Computed values

crystal & symmetry & case & method & remark & surface energy per unit area [J/m^2] \\
\hline
Ni$_{3}$Fe(11$\bar{2}$0) surface & R$\bar{3}$m, No. 166 & 3.7 Å film & HSE06 hybrid DFT & doubtful: it includes the strain energy of another functional's geometry & 1.65 \\
TiMn2Ga5 & I4/mmm & (100) surface, 7.6 Å film & r2SCAN meta-GGA & doubtful & 1.31 \\
Au$_{5}$Cu$_{3}$(110) surface & P4/mmm, No. 123 & 4.0 Å film & EAM (force field) & - & 1.25 \\
UCu$_{2}$Si$_{2}$(100) surface & I4/mmm, No. 139 & 3.9 Å film & HSE06 hybrid DFT & doubtful: it includes the strain energy of another functional's geometry & 1.74 \\
Zn$_{2}$GaNO$_{2}$(100) surface & Cmc2$_{1}$, No. 36 & 4.8 Å film & r2SCAN+D4 & - & 1.19 \\
MgZr3Rh4 & R-3m & (11-20) surface, 6.8 Å film & r2SCAN meta-GGA & - & 1.61 \\
Fe2Ir3Zn & P4/mmm & (101) surface, 5.2 Å film & PBEsol+SOC & - & 2.49 \\
Ca$_{4}$Mg$_{3}$(11$\bar{2}$0) surface & R$\bar{3}$, No. 148 & 14.9 Å film & HSE06 hybrid DFT & doubtful: it includes the strain energy of another functional's geometry & 0.60 \\
RbKAu2 & Amm2 & (110) surface, 10.0 Å film & r2SCAN meta-GGA & - & 0.22 \\
Ru6Pt & R-3m & (11-20) surface, 6.7 Å film & DFT (PBEsol) & - & 3.11 \\
La$_{2}$RuSi(11$\bar{2}$0) surface & R3m, No. 160 & 10.4 Å film & r2SCAN+SOC & doubtful: it includes the strain energy of another functional's geometry & 0.96 \\
Ga$_{3}$PSb$_{2}$(11$\bar{2}$0) surface & P3m1, No. 156 & 4.2 Å film & PET-OMat-S (machine-learned potential) & - & 0.35 \\
Zr$_{4}$CoPt(100) surface & I422, No. 97 & 6.5 Å film & EAM (force field) & - & 1.75 \\
Ni$_{8}$SnAs$_{2}$(001) surface & P$\bar{1}$, No. 2 & 12.0 Å film & HSE06 hybrid DFT & doubtful: it includes the strain energy of another functional's geometry & 1.68 \\
Sr$_{3}$YZn$_{4}$(110) surface & P4/mmm, No. 123 & 13.2 Å film & vdW-DF-C09 & doubtful: it includes the strain energy of another functional's geometry & 1.08 \\
Fe$_{2}$CoNi$_{3}$(11$\bar{2}$0) surface & P$\bar{3}$m1, No. 164 & 7.4 Å film & DFT (PBEsol) & - & 2.71 \\
InAlAsSb & Pmmn & (100) surface, 17.5 Å film & GAM & doubtful: it includes the strain energy of another functional's geometry & 0.18 \\
PbFCl-type BaFI(100) surface & - & 9.2 Å film & PBEsol+D3 & - & 0.53 \\
PtAu$_{4}$Ag$_{4}$(100) surface & I4/mmm, No. 139 & 8.5 Å film & r2SCAN meta-GGA & - & 1.14 \\
YScInN$_{3}$(100) surface & P4/nmm, No. 129 & 9.9 Å film & HSE06 hybrid DFT & - & 2.09 \\
In$_{5}$Sn$_{6}$(110) surface & C2/m, No. 12 & 10.8 Å film & HISS & doubtful: it includes the strain energy of another functional's geometry & 0.37 \\
TaNbW6 & Imm2 & (010) surface, 4.5 Å film & SevenNet-l3i5 (machine-learned potential) & - & 3.21 \\
Y$_{2}$PTe(11$\bar{2}$0) surface & P6$_{3}$/mmc, No. 194 & 8.1 Å film & HSE06 hybrid DFT & doubtful: it includes the strain energy of another functional's geometry & 1.15 \\
LaRhNiGa$_{2}$(100) surface & P4/nmm, No. 129 & 4.3 Å film & r2SCAN+rVV10 & - & 1.44 \\
Fe$_{5}$Sn(110) surface & C2/m, No. 12 & 14.2 Å film & HSE12s & doubtful: it includes the strain energy of another functional's geometry & 1.61 \\
NbWMo$_{3}$(100) surface & I4mm, No. 107 & 7.9 Å film & HSE06 hybrid DFT & doubtful: it includes the strain energy of another functional's geometry & 3.84 \\
SrHN(110) surface & I4mm, No. 107 & 13.2 Å film & r2SCAN meta-GGA & - & 0.28 \\
Hg$_{3}$ZnTe$_{4}$(11$\bar{2}$0) surface & R3m, No. 160 & 4.5 Å film & HSE06 hybrid DFT & doubtful: it includes the strain energy of another functional's geometry & 0.10 \\
Zr$_{2}$TiGa$_{2}$(101) surface & P4/mbm, No. 127 & 6.6 Å film & DFT (PBEsol) & - & 2.08 \\
Al$_{5}$S$_{8}$(001) surface & F$\bar{4}$3m, No. 216 & 4.9 Å film & r2SCAN meta-GGA & - & 0.17 \\
Nb2RhAl3 & P63/mmc & (10-10) surface, 9.0 Å film & r2SCAN+SOC & - & 1.99 \\
Ta2PtPd4 & C2/m & (100) surface, 4.4 Å film & PET-OMAD-S (machine-learned potential) & - & 2.27 \\